First-principles data

## Sb₈Se₆Te₅S, atomically thin sheet
HSE06@PBE results
remark: doubtful
E_vac − E_VBM: 4.69 eV

## BiRuAl₂S₆ (R3), at p = 5 GPa
PBE results
density of states N(E) averaged over approximately E_F ± 0.2 eV: 0.461 states/eV per atom

## WMoTe₄, atomically thin sheet, isotropic in-plane strain of +1%
PBEsol results
⟨d_NN⟩: 2.730 Å
out-of-plane distance between the outermost atoms: 4.119 Å
d_min(Te–first shell): 2.689 Å
longest center-to-vertex distance in the Te coordination polyhedron: 2.823 Å

## AgInSe₂ (P4/nmm), (001)-plane biaxial strain: -1.5%
PBEsol results
density of states N(E) averaged over approximately E_F ± 0.2 eV: 0.266 states/eV per atom
average in-plane stress (σ_xx + σ_yy)/2 (tensile > 0): -0.792 GPa